Simulation summary

Within HISS, MgCa₃O₄ [P4̄3m, no. 215] (remark: without LO-TO splitting) is found to have a highest optical phonon frequency at Γ of 492 cm-1.
Within HSE06, HfIrAs [F4̄3m, no. 216] (with the lattice vectors of TiIrAs) is found to have a computed bandgap of 1.09 eV.
Within GGA-PBEsol, V4AuAlC2 [P-6m2] is found to have a B0 of 201 GPa.
Au₂ZnSiS₄ [Pmn2₁, no. 31] ((001)-plane biaxial strain: -3.6%) was studied in r²SCAN, where its strain energy equals 9.408 meV atom⁻¹ and its direction-averaged in-plane stress σip (positive for tension) equals -2.128 GPa.